Calculated properties

Formula  Symmetry  System  Theory  Remark  Result  measured
InGaAl4Te6  Cm, monoclinic  -  rVV10  -  E_f -0.35 eV/atom  -
zinc-blende magnesium telluride  -  -  GGA-PBEsol  -  isotropic average of the lattice thermal conductivity tensor at 300 K 11.14 W/m·K; mean phonon thermal conductivity κph at 300 K, excluding phonon-isotope scattering 11.49 W/m·K  -
YAlSi  P-62m, hexagonal  -  AM05  doubtful: it includes the strain energy of another functional's geometry  E_f -0.62 eV/atom  -
Mg4SiGeO8  F-43m  -  HSE06+BSE  -  lowest direct exciton binding energy 0.688 eV; EX (lowest bright state) 5.297 eV; refractive index at λ = 589 nm from the Bethe–Salpeter equation 1.746  -
Mg3Cu2In  P4/mmm, tetragonal  biaxially strained by +1.5% in the (001) plane  r2SCAN meta-GGA  -  calculated band gap 0.00 eV  -
Zr2AlSiGe  Imm2  -  r2SCAN meta-GGA  -  lowest optical phonon frequency at Γ (imaginary shown as negative) 110.4 cm⁻¹  -
BiSb3Se4Te2  Cm, monoclinic  -  rVV10  -  cell volume per atom 30.6 Å3/atom  -
LaLuZrGa2  I-4m2  at 2 GPa  PET-OMat-S (machine-learned potential)  -  cell volume per atom 24.2 Å3/atom  -
NiPt  C2/m, monoclinic  -  SevenNet-0 (machine-learned potential)  -  cell volume per atom 13.5 Å3/atom  -
Ga5PAs3Sb  R3m, rhombohedral  ε_[11-20] = +1.5%, uniaxial  HISS  -  cell volume per atom 23.2 Å3/atom  -
Tl2SnSTe2  P3m1, trigonal  -  r2SCAN+SOC  -  calculated band gap 0.00 eV  -
KCO2H  Cmcm, orthorhombic  -  GW (G0W0@r2SCAN)  -  calculated band gap 8.28 eV  -
SrRh2B2N  I4/mmm  at 10 GPa  r2SCAN meta-GGA  -  calculated band gap 0.00 eV  -
Sr2Ru4Ge2AsP  Amm2  +2% biaxial strain in the (100) plane  HSEsol+SOC  doubtful  density of states N(E) averaged over approximately EF ± 0.2 eV 0.320 states/eV per atom  -
GaAl2BP4  P3m1, trigonal  -  optB88-vdW  doubtful: it includes the strain energy of another functional's geometry  E_f -0.39 eV/atom  -
BiN2F5  Immm, orthorhombic  applied [010]–[100] shear of +2.4%  DFT-LDA  doubtful: it relaxed to a cell whose proportions differ from the given one's by over 8%; without LO-TO splitting  highest optical phonon frequency at Γ 2304 cm⁻¹  -
Cs4SiGeS6  Cm  at 2 GPa  HSE06 hybrid DFT  -  calculated band gap 3.71 eV  -
CaAuAl  P4/nmm, tetragonal  -  AM05  -  cell volume per atom 21.6 Å3/atom  -
HfAg5  P4/mmm  -  HSEsol  -  lowest optical phonon frequency at Γ (imaginary shown as negative) 54.98 cm⁻¹  -
RuCu3  Pm-3m  -  HSE06 hybrid DFT  -  calculated band gap 0.00 eV  -
Na2SrBr4  C2/m  -  GGA-PBEsol  -  mean electronic dielectric constant ε∞ 2.905; mean long-wavelength refractive index 1.704  -
stannite-type Cu2ZnGeTe4  -  ε_[100] = -0.75%, uniaxial  r2SCAN meta-GGA  -  c 12.02 Å; volumetric mass density 5.931 g/cc; average nearest-neighbor distance 2.578 Å; shortest Cu nearest-neighbour distance 2.552 Å; longest center-to-vertex distance in the Cu coordination polyhedron 2.553 Å; avg. transverse strain εT 0.265 %  unstrained Cu2ZnGeTe4 (stannite, I-42m): a = 5.977, c = 11.883 Å (300 K), density = 6.067 g/cm³ (300 K, X-ray)
PbCdSn2Se4  P2/m, monoclinic  -  WC  -  cell volume per atom 25.9 Å3/atom  -
BiRhI6  C2, monoclinic  ε_[100] = -0.75%, uniaxial  r2SCANh  -  calculated minimum vertical band gap 2.045 eV  -
Si  Ia-3  +3% uniaxial strain along [001], other dimensions held  MACE-MPA-0 (machine-learned potential)  -  lowest optical phonon frequency at Γ (imaginary shown as negative) 118.8 cm⁻¹  -
Zr3Ir6FeCo2  C2/m  -  r2SCAN meta-GGA  not the ground state; doubtful: it relaxed to a cell whose proportions differ from the given one's by over 8%  cell volume per atom 15.3 Å3/atom  -
Al2Se5  C2/m  -  r2SCAN+rVV10  -  E_f -0.68 eV/atom  -
BaAs3  C2/m  -0.8% biaxial strain in the (001) plane  r2SCAN meta-GGA  -  density of states N(E) averaged over approximately EF ± 0.2 eV 0.062 states/eV per atom; elastic strain energy 0.919 meV/atom; average of the two in-plane principal stresses (tension taken as positive) -0.657 GPa  -
PdGa2  I4/mcm, tetragonal  -  HSE06 hybrid DFT  -  calculated band gap 0.00 eV  -
Mg5S4Te  I-4m2, tetragonal  biaxially strained by -2% in the (001) plane  GGA-PBEsol  -  static relative permittivity 7.1  -
Ca2RhPt3  R-3m, rhombohedral  -  HSE06 hybrid DFT  -  density of states N(E) averaged over approximately EF ± 0.2 eV 0.312 states/eV per atom; G_VRH 71.39 GPa; VRH Young's modulus 183.7 GPa; elastic tensor component C11 250.6 GPa; elastic tensor component C12 101.0 GPa; elastic tensor component C13 84.15 GPa  -
YZrPSe  R3m, rhombohedral  -  HISS  -  calculated band gap 0.00 eV  -